hexagonal GaN, substitutional Au on the Ga site, charge +1, spin 3/2, about C3v symmetry, nucleus: Ga with 4 N at 1.94 to 1.96 Å, 3.23 Å from the atom with the most spin, mean of 3 alike by DD-PBE0 on HSE06 geometries (remark: the isotropic part lacks core polarization) → isotropic ⁶⁹Ga hyperfine coupling a -15.8 MHz, axial ⁶⁹Ga hyperfine coupling b (A∥ = a + 2b) 0.94 MHz
beta-Ga2O3 in C2/m, No. 12, complex of Li at an interstitial site and substitutional N on the O site, charge +1, spin 1/2, on the O site with 3 Ga at a mean 1.87 Å, about C1 symmetry, nucleus: Ga with 3 O at 1.84 to 1.87 Å and 1 N at 1.89 Å, 1.89 Å from the atom with the most spin by HSE06 hybrid DFT (remark: the isotropic part lacks core polarization) → isotropic ⁶⁹Ga hyperfine coupling a -124 MHz, axial ⁶⁹Ga hyperfine coupling b (A∥ = a + 2b) 2.93 MHz
zincblende GaAs, complex of substitutional Si on the As site and a Ga-on-As antisite, charge +1, spin 1, about Cs symmetry, nucleus: Ga with 3 Ga at 2.55 to 2.59 Å, part of the defect and with the most spin by DD-PBE0 on HSE06 geometries (remark: the ground state is unsure; the isotropic part lacks core polarization) → isotropic ⁶⁹Ga hyperfine coupling a -97.3 MHz, axial ⁶⁹Ga hyperfine coupling b (A∥ = a + 2b) -35.8 MHz
zincblende GaP in F-43m, No. 216, substitutional Ti on the Ga site, charge -1, spin 1, about Td symmetry, nucleus: Ga with 4 P at 2.33 to 2.37 Å, 3.87 Å from the atom with the most spin, mean of 12 alike by r2SCAN on HSE06 geometries (remark: the isotropic part lacks core polarization; in a test radical the isotropic part was over 25% off the all-electron value) → isotropic ⁶⁹Ga hyperfine coupling a 78.6 MHz, axial ⁶⁹Ga hyperfine coupling b (A∥ = a + 2b) 1.53 MHz